Task: estimate the r2SCAN meta-GGA result for K2CeAg2S4 [C2/m].
Answer: mean distance from Ag to its 4 nearest neighbours 2.590 Å